Simulation summary

Task: estimate the PET-MAD-S 1.6 (machine-learned potential) result for the (111) CaF2-type nickel disilicide surface (15.6 Å thick layer).
Answer: surface formation energy 1.25 J/m^2

Task: estimate the GGA-PBEsol result for the (11-20) surface plane of MgZrO3 (magnesium zirconate) (R3c, no. 161) (10.7 Å thick layer) (remark: doubtful: it includes the strain energy of another functional's geometry).
Answer: surface formation energy 1.67 J/m^2

Task: estimate the GGA-PBEsol result for the (110) rock salt lithium chloride surface (Fm-3m, no. 225) (9.0 Å thick layer).
Answer: surface formation energy 0.39 J/m^2

Q: What does CHGNet 0.3.0 (machine-learned potential) give for the (010) NbMnP surface (Pnma, no. 62) (5.4 Å thick layer)?
A: The surface formation energy is 1.18 J/m^2.

Task: estimate the r2SCAN meta-GGA result for the (10-10) ordered Hf0.5Zr0.5N surface (R-3m, no. 166) (5.5 Å thick layer) (remark: doubtful: it includes the strain energy of another functional's geometry).
Answer: surface formation energy 2.67 J/m^2

Task: estimate the PW91 result for the (110) CrAu4 surface (I4/m, no. 87) (4.6 Å thick layer) (remark: doubtful: it includes the strain energy of another functional's geometry).
Answer: surface formation energy 0.94 J/m^2

Task: estimate the r2SCAN meta-GGA result for the (11-20) surface of Si2CGe (R3m) (6.8 Å film) (remark: doubtful: it includes the strain energy of another functional's geometry).
Answer: surface formation energy 0.74 J/m^2

Task: estimate the PET-OMAD-S (machine-learned potential) result for the (10-10) surface plane of LuF3 (lutetium fluoride) (P-3m1, no. 164) (6.7 Å thick layer).
Answer: surface formation energy 0.28 J/m^2